parallel WSi2N4 bilayer with the top layer displaced halfway from AbBcBbA BcCaCcB to AbBcBbA CaAbAaC registry, P = 8 GPa along the layer normal, ABC notation starting at the bottom, uppercase for anion sites; DFT (LDA) (remark: not checked against measurements); energy (enthalpy) relative to AbBcBbA BcCaCcB stacking 39.85 meV per unit cell; interlayer spacing between the facing atomic planes 2.616 Å